MnSe (P$\bar{3}$m1, No. 164) by LDA (VWN) (remark: not the ground state) -> net moment 1.12 μB per atom
HfTiVTe$_6$ (P3m1, No. 156), biaxial ε$_∥$ = +1.6%, (0001) plane by LDA -> net moment 0.14 μB per atom
PdPtNi6 (P-6m2), spins ferromagnetic by PBEsol -> net moment 0.58 μB per atom
Ni$_3$Ag$_5$ (Cmmm, No. 65), in the ferromagnetic phase by MS-PBEl (remark: doubtful) -> net moment 0.14 μB per atom
Sr3Au2Fe2O5Se2 (I4/mmm) by HSE06 -> net moment 0.71 μB per atom
Heusler MnCo$_2$Ge, (001)-plane biaxial strain: +3%, cell clamped out of plane by PBEsol+SOC -> net moment 1.25 μB per atom [measured: unstrained MnCo2Ge (Fm-3m): saturation moment per atom 1.27 μB (low temperature compared to Tc, SQUID magnetometry)]
Hf$_2$Fe$_2$In (P4/mbm, No. 127) by r2SCAN -> net moment 0.68 μB per atom
Cs$_2$MnF$_4$ (Fmmm, No. 69) by mBJ -> net moment 0.00 μB per atom
VMnAl$_2$ (P4/mmm, No. 123), biaxial ε$_∥$ = +1.5%, (001) plane by HSE06 -> net moment 0.94 μB per atom
FeIr3 (P63/mmc), on the lattice of WIr3 by PBEsol -> net moment 0.71 μB per atom
Co3Ni (P-6m2), at 16 GPa by TPSS -> net moment 1.36 μB per atom
beta-Mn$_2$V$_2$O$_7$, biaxial ε$_∥$ = -2.4%, (001) plane by r2SCAN -> net moment 0.91 μB per atom
Fe$_5$Ge$_2$ (Ibam, No. 72), biaxial ε$_∥$ = +2%, (001) plane by EV93 -> net moment 1.50 μB per atom
MnPtCu$_2$ (P4/mmm, No. 123) by HISS -> net moment 1.19 μB per atom
Mn$_2$FeIr$_2$CoAl$_2$ (P$\bar{4}$m2, No. 115) by vdW-DF-cx -> net moment 0.88 μB per atom
USn (R$\bar{3}$m, No. 166) by LDA -> net moment 0.90 μB per atom
Fe$_2$CoNi$_9$ (P4/mmm, No. 123) by r2SCAN -> net moment 1.21 μB per atom
Fe$_3$Au$_2$ (P4/mmm, No. 123) by rev-vdW-DF2 -> net moment 1.61 μB per atom
FeZn$_2$InN (P4/mmm, No. 123) by PBEsol (remark: not the ground state) -> net moment 0.11 μB per atom
Cs$_2$KTiF$_6$ (Fm$\bar{3}$m, No. 225), biaxial ε$_∥$ = -1.5%, (111) plane by MS-PBEl -> net moment 0.10 μB per atom
tetragonal yttrium manganese boride (YMn2B2) (I4/mmm) by HSE06 -> net moment 0.92 μB per atom
FePt$_3$Mg$_2$ (P4/mmm, No. 123) by HSE06 -> net moment 0.67 μB per atom
Na$_2$AuCoO$_4$ (Pm, No. 6), biaxial ε$_∥$ = -2%, (100) plane by HSE06 -> net moment 0.00 μB per atom
FeCoGa (I4mm, No. 107) by AM05 -> net moment 1.13 μB per atom